Crystal  Space group  Case  Method  Remark  Result  lab value
InScNP  P3m1, #156  biaxially strained by +2.25% in the (0001) plane  WC  -  V/N 19.6 Å^3/atom  -
ordered PbSe₀.₂₅S₀.₇₅  Pm3̄m, #221  -  r2SCAN meta-GGA  doubtful: it includes the strain energy of another functional's geometry  ΔEf -0.66 eV per atom  -
Zn2STe  R3m  -  SevenNet-l3i5 (machine-learned potential)  -  V/N 25.0 Å^3/atom  -
BaTaO₃  Pm3̄m, #221  -  DFT-LDA  -  D(E) averaged from about 0.2 eV below to about 0.2 eV above EF 0.225 states/eV per atom  -
MnCo₂Ni₃  C2/m, #12  -  GGA-PBEsol  -  ΔEf 0.01 eV per atom  -
InAlPAs  Pmm2  -  HSE06@PBE  -  computed smallest valence-to-conduction band gap at the same k-point 1.482 eV  -
Rb₂Zn₃GeAs₄  C222, #21  -  PET-OMat-S (machine-learned potential)  -  V/N 25.9 Å^3/atom  -
CsCl  Pm3̄m, #221  -  DFT-LDA  -  unit cell dimension a 3.975 angstrom; calculated density 4.451 g/cc; mean nearest-neighbor separation 3.443 angstrom; shortest Cs–neighbor distance in the first coordination shell 3.443 angstrom; longest Cs bond length in the first coordination shell 3.443 angstrom  a = 4.118 Å (CsCl type), density 3.97 g/cm³ (cubic)